{"compound": "Ni2Al3", "space_group": "No. 164", "system": "Y diffusion by exchange with a vacancy, at an Al lattice site with a paired Al vacancy, rich limits bounded by the pure elements or by spontaneously forming vacancies, no competing compounds included", "method": "DFT-r2SCAN", "remark": "this method missed its lab check; diffusion in real samples may be far faster", "activation energy of diffusion with equilibrium vacancies, Ni-rich [eV]": 2.63, "activation energy of diffusion with equilibrium vacancies, Al-rich [eV]": 3.70}
{"compound": "zirconium carbide", "space_group": "No. 225", "system": "Zn diffusion by exchange with a vacancy, at a C lattice site with a paired C vacancy, rich limits bounded by the pure elements or by spontaneously forming vacancies, no competing compounds included", "method": "PBEsol on r2SCAN geometries", "remark": "the same calculation in r2SCAN missed its lab check; diffusion in real samples may be far faster", "activation energy of diffusion with equilibrium vacancies, Zr-rich [eV]": 3.10, "activation energy of diffusion with equilibrium vacancies, C-rich [eV]": 4.06}
{"compound": "TiAlN2", "space_group": "I41/amd", "system": "Bi migration by the vacancy mechanism, an ordered alloy, on N's site, paired with a vacancy of N", "method": "DFT-r2SCAN", "remark": "this method missed its lab check; diffusion in real samples may be far faster", "E_a for diffusion, equilibrium c_v, vs. N2 [eV]": 6.51}
{"compound": "tungsten carbide", "space_group": "No. 187", "system": "Fe diffusion by exchange with a vacancy, at a W lattice site with a paired W vacancy, rich limits bounded by the pure elements or by spontaneously forming vacancies, no competing compounds included", "method": "DFT-r2SCAN", "remark": "this method missed its lab check; diffusion in real samples may be far faster", "activation energy of diffusion with equilibrium vacancies, W-rich [eV]": 9.79, "activation energy of diffusion with equilibrium vacancies, C-rich [eV]": 9.32}
{"compound": "dimolybdenum carbide", "space_group": "No. 60", "system": "Na diffusion by exchange with a vacancy, on the Mo site, paired with a V_Mo, axes a < c < b, rich limits from the pure elements or spontaneous vacancy formation, competing phases ignored", "method": "optB86b-vdW on r2SCAN geometries", "remark": "the same calculation in r2SCAN missed its lab check; diffusion in real samples may be far faster", "activation energy of diffusion with equilibrium vacancies, Mo-rich [eV]": 5.41, "activation energy of diffusion with equilibrium vacancies, C-rich [eV]": 5.14}
{"compound": "Hf", "space_group": "P63/mmc", "system": "Ir migration by the vacancy mechanism, on Hf's site, paired with a vacancy of Hf", "method": "PBEsol on r2SCAN geometries", "remark": "the same calculation in r2SCAN missed its lab check on differences between solutes", "E_a for diffusion, equilibrium c_v [eV]": 3.15, "E_a for diffusion at constant c_v [eV]": 0.80}
{"compound": "RhAl", "space_group": "Pm-3m", "system": "W migration by the vacancy mechanism, on Al's site, paired with a vacancy of Al, rich limits set by the pure elements or spontaneous vacancies, ignoring other compounds", "method": "PBEsol on r2SCAN geometries", "remark": "the same calculation in r2SCAN missed its lab check; diffusion in real samples may be far faster", "activation energy of diffusion with equilibrium vacancies, Rh-rich [eV]": 3.31, "activation energy of diffusion with equilibrium vacancies, Al-rich [eV]": 5.25}
{"compound": "molybdenum monocarbide", "space_group": "No. 187", "system": "W diffusion by exchange with a vacancy, at a Mo lattice site with a paired Mo vacancy, rich limits bounded by the pure elements or by spontaneously forming vacancies, no competing compounds included", "method": "optB86b-vdW on r2SCAN geometries", "remark": "the same calculation in r2SCAN missed its lab check; diffusion in real samples may be far faster", "activation energy of diffusion with equilibrium vacancies, Mo-rich [eV]": 9.51, "activation energy of diffusion with equilibrium vacancies, C-rich [eV]": 9.06}
{"compound": "iridium", "space_group": "No. 225", "system": "K diffusion by exchange with a vacancy, replacing iridium, with an iridium-site vacancy as its partner", "method": "PBEsol on r2SCAN geometries", "remark": "the same calculation in r2SCAN missed its lab check on differences between solutes", "E_a for diffusion, equilibrium c_v [eV]": 3.82, "E_a for diffusion at constant c_v [eV]": 1.98}
{"compound": "ScAl", "space_group": "Pm-3m", "system": "Pd migration by the vacancy mechanism, on Sc's site, paired with a vacancy of Sc, rich limits set by the pure elements or spontaneous vacancies, ignoring other compounds", "method": "DFT-r2SCAN", "remark": "this method missed its lab check; the whole cell distorts, so it may depend on the cell's size; may not be converged with the cell's size; an upper bound; diffusion in real samples may be far faster", "activation energy of diffusion with equilibrium vacancies, Sc-rich [eV]": 2.77, "activation energy of diffusion with equilibrium vacancies, Al-rich [eV]": 1.79}
{"compound": "Ti2AlN", "space_group": "No. 194", "system": "Ir diffusion by exchange with a vacancy, replacing aluminum, with an aluminum-site vacancy as its partner", "method": "PBEsol on r2SCAN geometries", "remark": "the same calculation in r2SCAN missed its lab check; diffusion in real samples may be far faster", "Q with thermal equilibrium vacancies (relative to bulk Al) [eV]": 4.06}
{"compound": "vanadium nitride", "space_group": "No. 187", "system": "Pt diffusion by exchange with a vacancy, at a V lattice site with a paired V vacancy, rich limits bounded by the pure elements or by spontaneously forming vacancies, no competing compounds included", "method": "RPBE on r2SCAN geometries", "remark": "the same calculation in r2SCAN missed its lab check; a structure wasn't relaxed in its final electronic state; diffusion in real samples may be far faster", "activation energy of diffusion with equilibrium vacancies, V-rich [eV]": 5.96, "activation energy of diffusion with equilibrium vacancies, N-rich [eV]": 4.02}
{"compound": "rhodium silicide", "space_group": "No. 62", "system": "Cr diffusion by exchange with a vacancy, Rh-substitutional, in a pair with V_Rh, axes chosen so that c > a > b, rich limits at Δμ_i = 0 or zero vacancy formation energy, whichever is reached first, without other compounds", "method": "RPBE on r2SCAN geometries", "remark": "the same calculation in r2SCAN missed its lab check; an upper bound; diffusion in real samples may be far faster", "activation energy of diffusion with equilibrium vacancies, Rh-rich [eV]": 5.24, "activation energy of diffusion with equilibrium vacancies, Si-rich [eV]": 3.66}
{"compound": "titanium carbide", "space_group": "No. 225", "system": "Hf diffusion by exchange with a vacancy, at a Ti lattice site with a paired Ti vacancy, rich limits bounded by the pure elements or by spontaneously forming vacancies, no competing compounds included", "method": "optB86b-vdW on r2SCAN geometries", "remark": "the same calculation in r2SCAN missed its lab check; a lower path may be missing; diffusion in real samples may be far faster", "activation energy of diffusion with equilibrium vacancies, Ti-rich [eV]": 10.95, "activation energy of diffusion with equilibrium vacancies, C-rich [eV]": 10.09}
{"compound": "silver", "space_group": "No. 225", "system": "Ni diffusion by exchange with a vacancy, replacing silver, with a silver-site vacancy as its partner", "method": "DFT-r2SCAN", "remark": "this method missed its lab check on differences between solutes", "E_a for diffusion, equilibrium c_v [eV]": 1.64, "E_a for diffusion at constant c_v [eV]": 0.80}
{"compound": "OsAl", "space_group": "No. 221", "system": "Zn diffusion by exchange with a vacancy, at an Os lattice site with a paired Os vacancy, rich limits bounded by the pure elements or by spontaneously forming vacancies, no competing compounds included", "method": "PBEsol on r2SCAN geometries", "remark": "the same calculation in r2SCAN missed its lab check; an upper bound; diffusion in real samples may be far faster", "activation energy of diffusion with equilibrium vacancies, Os-rich [eV]": 4.27, "activation energy of diffusion with equilibrium vacancies, Al-rich [eV]": 3.56}